Computed values

Task: estimate the PBEsol + Boltzmann transport with a constant mean free path result for B2 ruthenium aluminide (r2SCAN-optimized geometry) (remark: the same calculation in r2SCAN missed its lab check).
Answer: ordinary R$_H$ at 295 K (low-field limit, negative if electron-like) 1.39 ×10⁻¹⁰ m³/C

Q: What does LAK + Boltzmann transport with a constant relaxation time give for CaCd$_2$ in Imma, No. 74 (r2SCAN-relaxed structure, a < b < c) (remark: the same calculation in r2SCAN missed its lab check on Hall coefficients for a constant mean free path; a component's sign depends on the scattering that is assumed)?
A: The ordinary R$_H$ (B ∥ a, B → 0, 295 K) is -0.118 ×10⁻¹⁰ m³/C, the normal Hall coefficient at 295 K (low field along b, negative for n-type conduction) is 2.44 ×10⁻¹⁰ m³/C, the initial slope dρ_H/dB of the ordinary Hall resistivity at 295 K for B ∥ c (negative if electron-like) is 0.680 ×10⁻¹⁰ m³/C and the direction-averaged ordinary low-field Hall coefficient R$_H$ at 295 K (negative for electrons) is 1.00 ×10⁻¹⁰ m³/C.